{"formula": "BaAl2SnO6", "sg": "R32", "xc": "SevenNet-0 (machine-learned potential)", "softest optical mode frequency at q = 0 (negative if unstable) [cm⁻¹]": -213.2}
{"formula": "double perovskite Cs2NaBiF6", "xc": "SevenNet-l3i5 (machine-learned potential)", "softest optical mode frequency at q = 0 (negative if unstable) [cm⁻¹]": 38.09}
{"formula": "RhAgCu", "sg": "P3m1", "xc": "PET-OMat-S (machine-learned potential)", "softest optical mode frequency at q = 0 (negative if unstable) [cm⁻¹]": 73.72}
{"formula": "SiSn", "sg": "Fmmm", "case": "-3.6% biaxial strain in the (010) plane, other dimensions held", "xc": "PET-OMat-S (machine-learned potential)", "softest optical mode frequency at q = 0 (negative if unstable) [cm⁻¹]": 57.66}
{"formula": "α-quartz SiO2", "sg": "P3121", "case": "+2% uniaxial strain parallel to [0001]", "xc": "DFT (PBEsol)", "softest optical mode frequency at q = 0 (negative if unstable) [cm⁻¹]": 115.6, "mean electronic dielectric constant ε_∞": 2.459, "static refractive index n(0) averaged over directions": 1.568, "birefringence Δn (n_e − n_o)": 0.016, "experimental value": "unstrained SiO2 (quartz, P3121): refractive index 1.553 (at 589.3 nm, 293 K), size of the birefringence 0.009 (amethyst quartz); unstrained SiO2 (α-quartz, P3121): electronic permittivity 2.4"}
{"formula": "HfSSe", "sg": "C2/m", "xc": "PET-OMat-S+D3(BJ) (machine-learned potential)", "softest optical mode frequency at q = 0 (negative if unstable) [cm⁻¹]": 55.37}
{"formula": "InGa2N2As", "sg": "Imm2", "xc": "PET-MAD-S 1.6 (machine-learned potential)", "softest optical mode frequency at q = 0 (negative if unstable) [cm⁻¹]": 72.89}
{"formula": "TiTa", "sg": "Cmmm", "xc": "EAM (force field)", "softest optical mode frequency at q = 0 (negative if unstable) [cm⁻¹]": 73.65}
{"formula": "ZrTiO4", "sg": "I-4m2", "case": "+1.6% equibiaxial strain in (001), other strain components zero", "xc": "DFT (PBE)", "softest optical mode frequency at q = 0 (negative if unstable) [cm⁻¹]": -231.0, "mean electronic dielectric constant ε_∞": 5.644}
{"formula": "MgCdSn2O6", "sg": "R3", "xc": "SevenNet-l3i5 (machine-learned potential)", "softest optical mode frequency at q = 0 (negative if unstable) [cm⁻¹]": 110.0}
{"formula": "LaScAl2O6", "sg": "R3", "xc": "MACE-MPA-0+D3(BJ) (machine-learned potential)", "softest optical mode frequency at q = 0 (negative if unstable) [cm⁻¹]": 153.7}
{"formula": "SrAgSeCl", "sg": "P4/nmm", "xc": "PET-MAD-S 1.6 (machine-learned potential)", "softest optical mode frequency at q = 0 (negative if unstable) [cm⁻¹]": 45.71}
{"formula": "rutile-type ZrO2", "xc": "PET-MAD-S 1.6 (machine-learned potential)", "softest optical mode frequency at q = 0 (negative if unstable) [cm⁻¹]": 105.2}
{"formula": "Si2GeSn", "sg": "P-4m2", "case": "-0.5% (110) biaxial strain", "xc": "GFN1-xTB (tight binding)", "softest optical mode frequency at q = 0 (negative if unstable) [cm⁻¹]": 34.66}
{"formula": "CdZnTe2", "sg": "P3m1", "xc": "Stillinger-Weber (force field)", "softest optical mode frequency at q = 0 (negative if unstable) [cm⁻¹]": 54.03}
{"formula": "LiCaMg2", "sg": "P4/mmm", "case": "+3.6% equibiaxial strain in (001), other strain components zero", "xc": "MACE-MPA-0 (machine-learned potential)", "softest optical mode frequency at q = 0 (negative if unstable) [cm⁻¹]": 127.3}